second variant of the (10-14) grain boundary in ruthenium with oxygen occupying interstice 2; r2SCAN meta-GGA; segregation energy per defect -2.35 eV; boundary energy 0.55 J/m²; excess volume 0.398 Å; specific resistance 0.58 fΩ m²